Compound	System	Theory	Remark	A_iso(¹H) [MHz]	Smallest-magnitude principal value of the ¹H hyperfine tensor [MHz]	¹H hyperfine interaction along the principal axis of second-strongest coupling [MHz]	Strongest principal hyperfine coupling to the hydrogen-1 nucleus [MHz]
low-density amorphous InGaZnO₄ (5.24 g/cm³)	H atom (neighbours Ga at 1.62 Å (which has 3 O), Zn at 1.81 Å (3 O); nearest O at 2.68 and 2.83 Å) at an O vacancy holding one H (charge 0; as H on metal; the missing O was bonded to 2 Ga and 1 Zn; nearest metals Zn at 1.8 Å, Ga at 2.0 Å, Ga at 2.8 Å, Ga at 3.7 Å and Ga at 4.0 Å)	HSE06 on r2SCAN geometries	not checked against measurements; a learned potential made the glass; this form is never the stable one in HSE06	5.2	4.1	4.3	7.1
a-InGaZnO (In:Ga:Zn = 2:3:1)	H atom (neighbours Ga at 1.82 Å (which has 4 O), In at 1.87 Å (5 O); nearest O at 2.50 and 2.65 Å) at an O vacancy holding one H (charge 0; as H on metal; the missing O was bonded to 1 In and 2 Ga; nearest metals Ga at 1.7 Å, In at 2.2 Å, Ga at 2.4 Å, Ga at 3.4 Å and Ga at 3.8 Å)	HSE06 on r2SCAN geometries	not checked against measurements; a learned potential made the glass; this form is never the stable one in HSE06	15.7	14.6	14.9	17.5
amorphous Ga-Zn oxide (Ga:Zn = 1:2)	H atom (neighbours Zn at 1.67 Å (which has 3 O), Zn at 1.68 Å (3 O); nearest O at 2.59 and 2.68 Å) at an O vacancy with one H 2.1 Å away (charge 0; as H on metal; the missing O was bonded to 1 Ga and 3 Zn; the metals nearest to the vacant site are Ga at 1.7 Å, Zn at 2.1 Å, Zn at 2.4 Å, Zn at 2.4 Å and Zn at 3.3 Å)	HSE06 on r2SCAN geometries	not checked against measurements; a learned potential made the glass; it may ionize in a larger cell; this form is never the stable one in HSE06	13.5	11.2	11.4	17.7
amorphous indium gallium oxide with an atomic In:Ga ratio of 1:2	H atom (neighbours Ga at 1.63 Å (which has 3 O), In at 2.27 Å (5 O); nearest O at 2.63 and 2.65 Å) at an O vacancy holding one H (charge 0; as H on metal; the missing O was bonded to 3 Ga; nearest metals Ga at 1.6 Å, Ga at 1.9 Å, Ga at 2.3 Å, In at 3.3 Å and In at 3.7 Å)	LAK on r2SCAN geometries	not checked against measurements; a learned potential made the glass; it may ionize in a larger cell; this form is never the stable one in HSE06	164	160	163	171
amorphous gallium zinc oxide with an atomic Ga:Zn ratio of 5:1	H atom (neighbours Ga at 1.61 Å (which has 3 O); nearest O at 2.54 and 2.57 Å; H at 1.82 Å) at an O vacancy holding two H (charge +1; as two H on metals; the missing O was bonded to 2 Ga and 1 Zn; nearest metals Ga at 1.8 Å, Ga at 2.2 Å, Zn at 2.3 Å, Ga at 2.9 Å and Ga at 3.2 Å)	HSE06 on r2SCAN geometries	a learned potential made the glass; the structure isn't a minimum in HSE06; this form is never the stable one in HSE06	327	322	326	334
amorphous gallium zinc oxide with an atomic Ga:Zn ratio of 2:1	H atom (neighbours Ga at 1.67 Å (which has 4 O), Zn at 1.86 Å (4 O); nearest O at 2.43 and 2.50 Å) at an O vacancy holding one H (charge 0; as H on metal; the missing O was bonded to 2 Ga and 2 Zn; nearest metals Ga at 1.8 Å, Ga at 2.0 Å, Zn at 2.1 Å, Zn at 2.7 Å and Zn at 2.8 Å)	HSE06 on r2SCAN geometries	not checked against measurements; a learned potential made the glass; this form is never the stable one in HSE06	146	141	144	152